Simulation summary

Task: estimate the r2SCAN+rVV10 result for a free-standing (111) film of 5 cation layers cut from monoclinic (P21/c) ZrO2 (with 4 H2O taken up on each face per 49 Å² cell) (remark: not checked against measurements).
Answer: effective CN in cation plane 1, numbered from the surface inward and averaged over both faces 6.7, effective CN in cation plane 2, numbered from the surface inward and averaged over both faces 6.7 and effective CN in cation plane 3, numbered from the surface inward and averaged over both faces 6.7

Q: What does ωB97X-D3(BJ) give for gaseous tBuBr (name: tert-butyl bromide)?
A: The d(C-H) is 1.100 Å, the bonded C–C distance is 1.525 Å and the d(C-Br) is 1.973 Å.

Task: estimate the detailed balance with unit sticking on optB88-vdW//rev-vdW-DF2 result for CH3C(CH3)O* on Ru(0001) (remark: the same calculation in rev-vdW-DF2 missed its lab check on binding energies).
Answer: log10 of the desorption rate constant in s⁻¹ at 200 °C 7.0, log10 of the desorption rate constant in s⁻¹ at 300 °C 9.0 and log10 of the desorption rate constant in s⁻¹ at 400 °C 10.3

Q: What does r2SCAN+rVV10 give for clean p(2×2) Si(100) with tilted (buckled) surface dimers and adsorbed AlCl3 (adsorbed without dissociation, 0.85/nm²) (remark: this method missed its lab check; counts from the monomer, though the vapour can be largely dimers)?
A: The E_slab+ads − E_slab − E_ads,free is -2.21 eV.

Task: estimate the HSE06 on r2SCAN geometries result for an O atom (bonded to 1 In, 1 Ga and 2 Zn; 2.70 Å from the defect) at interstitial H (charge -1; as H on metal; nearest metals Zn at 1.7 Å, Ga at 1.7 Å, Zn at 2.7 Å, Ga at 3.2 Å and Ga at 3.2 Å) in amorphous InGaZnO4 (remark: such values missed their lab check; a learned potential made the glass; usually not the lowest form at this charge).
Answer: ¹⁷O quadrupolar coupling constant C_Q 1.36 MHz

Task: estimate the HSE06 (partly with r2SCAN force constants) + T-matrix and Boltzmann transport result for interstitial F in zinc-blende InP (F-43m) (charge -1, no free-carrier scattering) (remark: the same calculation in r2SCAN missed its lab check on dopants that give free carriers; the defect's scattering is probably a little low).
Answer: κL at room temperature with 1 × 10¹⁷ defects/cm³ 71.6 W m-1 K-1, κL at room temperature with 1 × 10¹⁸ defects/cm³ 70.8 W m-1 K-1, 300 K lattice thermal conductivity at a defect density of 1E19 cm-3 64.1 W m-1 K-1, lattice thermal conductivity κL (300 K, 1e20 defects/cm³) 39.2 W m-1 K-1 and κ_lat(300 K) at a defect concentration of 1×10²¹ cm⁻³ 16.5 W m-1 K-1

Task: estimate the ωB97M-V//ωB97X-D3(BJ) result for gaseous SiCpF (name: (cyclopentadienyl)fluorosilicon).
Answer: C 2p contribution to the hole orbital after ionisation without geometry relaxation 57 %, Si 3p contribution to the hole orbital after ionisation without geometry relaxation 21 %, Si 3s contribution to the hole orbital after ionisation without geometry relaxation 14 %, F 2p contribution to the hole orbital after ionisation without geometry relaxation 4 % and r_rms of the orbital vacated on vertical ionisation 1.9 Å

Q: What does r2SCAN+rVV10//rev-vdW-DF2 give for atomic F adsorbed on Si-terminated tetragonal MoSi2(112) precovered with 9.7 F per nm² (lateral cell area: 1.24 nm²) (remark: the same calculation in rev-vdW-DF2 missed its lab check on clean surfaces; the surface itself rearranges; may include a further rebuilding of the surface)?
A: The chemisorption or physisorption energy (negative if bound) is -4.57 eV and the change in adsorption energy relative to the clean surface (positive = weaker binding) is 0.97 eV.

Q: What does a collision-limit estimate on ωB97M-V//PBE0-D3(BJ) give for the gas-phase reaction SiCl3(NiPr2) → SiCl3 + NiPr2 (remark: not checked against measurements)?
A: The log₁₀ of the upper-bound high-pressure-limit rate coefficient in s⁻¹ at 200 °C is -24.4, the log₁₀ of the upper-bound high-pressure-limit rate coefficient in s⁻¹ at 300 °C is -16.6 and the log₁₀ of the upper-bound high-pressure-limit rate coefficient in s⁻¹ at 400 °C is -11.1.

Q: What does B3LYP-D4/C-PCM with no outer waters give for [Fe(NH3)(H2O)5]3+ (solvent: water) (octahedral, S = 5/2)?
A: The Fe–N(ammine) bond distance is 2.094 Å, the distance from Fe to the nearest coordinated water oxygen is 2.043 Å and the longest Fe–O(aqua) distance is 2.063 Å.

Task: estimate the r2SCAN+rVV10 on r2SCAN geometries result for an extra Na atom in amorphous La2O3 (charge +1, Fermi level at mid-gap, mean over cells' lowest sites) (remark: not checked against measurements; a learned potential made the glass; the glass settled further in some cells).
Answer: solution energy relative to bulk Na -1.45 eV and solution energy relative to an isolated Na atom -2.58 eV

Q: What does LDA give for perovskite SrZrO3 (stress-free, space group Pnma, pseudocubic axes a ≤ b ≤ c, single domain at 0 K and fixed strain)?
A: The total (electronic + ionic) dielectric constant along a is 35.4, the static εr along b is 31.5 and the static relative permittivity along the c axis is 31.5.

Q: What does RPBE//r2SCAN+rVV10 give for the reaction O-Hf(NEtMe)3* + HCOOH → O-Hf(NEtMe)2(O2CH)* + HNEtMe (co-reactant's ligand exchange; following O-H* + Hf(NEtMe)4 → O-Hf(NEtMe)3* + HNEtMe; the grafted Hf is bonded to one O and one OH of the surface) on silanol-terminated SiO2(101) in the α-cristobalite structure, αOH = 4.9 OH/nm² (single silanols only) (lateral cell area of 1.63 nm²) (remark: not checked against measurements; other bonds change too)?
A: The reaction energy with both reactants and products at infinite separation is -1.76 eV and the ΔE_rxn from the separated reactants to the adsorbed products, prior to desorption is -0.70 eV.

Q: What does r2SCAN ΔSCF on r2SCAN+rVV10 geometries give for a C atom (bonded to 3 C and Ru; one of 2 alike) of gaseous tricarbonyl(2,3-dimethylbutadiene)ruthenium (Ru(dmbd)(CO)3) (isolated molecule) (remark: its lab check passed, but lacked some of these elements)?
A: The vacuum-referenced C 1s core-level binding energy calibrated against one experimental peak is 291.02 eV, the shift in C 1s core ionisation energy relative to carbon attached to 4 H in CH4 gas is 0.18 eV, the initial-state component of the C 1s binding energy shift with respect to C coordinated by 4 H atoms in gaseous CH4 is 2.00 eV and the final-state effect on the C 1s core-electron binding energy shift from C bonded to 4 H in gaseous CH4 is -1.82 eV.

Task: estimate the ωB97X-D3(BJ) result for gaseous MoI2⁻ (sextet, anion of: molybdenum diiodide).
Answer: molybdenum–iodine distance (centre to ligand) 2.720 Å and iodine–molybdenum–iodine angle 180 degrees

Q: What does r2SCAN-D4/SMD//B3LYP-D4 give for the aqueous cleavage of the Si-Si bond of SiH(SiH3)2-SiH3 (a cluster model of silicon) by HF with H3O⁺ (3 further explicit waters, etchant at 1 mol/L, its parts already together, associative path) (remark: this method missed its lab check; the change with temperature is unreliable)?
A: The per-bond log10 TST rate (rate in s⁻¹) for 1 M preassociated etchant at T = 80 °C is -11.1.

Q: What does r2SCAN+rVV10 on rescaled PBEsol geometries give for the step along [1-10] on the (110) surface of Ta (Im-3m) (unreconstructed, one layer high, from the vicinal (5 5 -2) surface with terraces 8.2 Å wide) (remark: run without spin, though a magnetic state lies lower; such dipoles came out smaller than the few measured ones)?
A: The step-induced dipole moment μ per edge repeat (μ > 0 lowers the work function) is 0.649 D.

Task: estimate the HSE06 on r2SCAN geometries result for an O atom (bonded to 2 In and 1 Ga; 1.87 Å from the defect) at interstitial H (charge +1; as a hydroxyl; nearest metals In at 2.5 Å, In at 2.6 Å, Ga at 2.6 Å, In at 2.6 Å and In at 2.7 Å) in amorphous In-Ga oxide (In:Ga = 2:1) (remark: such values missed their lab check; a learned potential made the glass).
Answer: ¹⁷O quadrupolar coupling constant C_Q -3.95 MHz

Q: What does r2SCAN + SOC + Boltzmann transport with a constant mean free path give for BiPd (P63/mmc, no. 194) (r2SCAN lattice parameters and atomic positions) (remark: the same calculation in r2SCAN missed its lab check)?
A: The 1/(e·abs(mean RH)) at 295 K is 2.86 ×10²² cm⁻³ and the μ_Hall/ℓ (T = 295 K, MFP ℓ in nm) is 1.76 cm2/V·s.

Q: What does transition-state theory on RPBE with PBEsol's prefactor give for a single Rh adatom at an Sn-substituted B-type step of Rh(111), with every second edge atom replaced by Sn (remark: the same calculation in r2SCAN+rVV10 missed its lab check on barriers; the adatom is metastable, as it's lower once it enters or rearranges the surface; the added element's arrangement is assumed; the prefactor is assumed, and may be tenfold off; only a scale, as the barrier is under 3 kT)?
A: The per-path rate constant for interlayer exchange down the step at 100 °C is 1.2e+11 s⁻¹, the per-path rate constant for interlayer exchange down the step at 250 °C is 2.8e+11 s⁻¹ and the per-path rate constant for interlayer exchange down the step at 400 °C is 4.4e+11 s⁻¹.

Q: What does LAK on r2SCAN geometries give for an O atom (bonded to 2 In and 1 Zn; 3.31 Å from the defect) at an O vacancy holding two H (charge 0; as two H on metals; the missing O was bonded to 1 In, 1 Ga and 2 Zn; nearest metals In at 1.9 Å, Ga at 2.0 Å, Zn at 2.1 Å, Zn at 2.2 Å and Zn at 3.6 Å) in non-crystalline In–Ga–Zn oxide with [In]:[Ga]:[Zn] = 2:1:1 (remark: such values missed their lab check; a learned potential made the glass)?
A: The ¹⁷O quadrupolar coupling constant C_Q is 4.06 MHz.

Task: estimate the r2SCAN+rVV10 result for the etch reaction ScF3(s) + 2 H(Me2amd)(g) → ScF(Me2amd)2(g) + 2 HF(g) (Me2amd = N,N'-dimethylacetamidinate) of ScF3 bulk phase (Pm-3m).
Answer: energy of the overall reaction per atom removed 4.18 eV

Q: What does PBE0-D3(BJ) give for the gas-phase reaction B(NMe2)2 → B(NMe2) + NMe2 (remark: not checked against measurements)?
A: The bond dissociation energy at 298 K (as an enthalpy) is 339.8 kJ mol⁻¹ and the ΔrS(298 K, 1 bar) is 176 J/(mol K).

Task: estimate the PBEsol result for O-deficient, Sr-doped monoclinic HfO2 (P21/c), 6.25% of cation sites holding Sr and 3.12% of O sites empty for charge neutrality (epitaxially strained to the (111) plane of the polar phase at +2% biaxial strain, in its own lowest-energy orientation, single Hf30Sr2O62 SQS) (remark: not checked against measurements).
Answer: calculated energy gap (counting any defect levels) 3.5 eV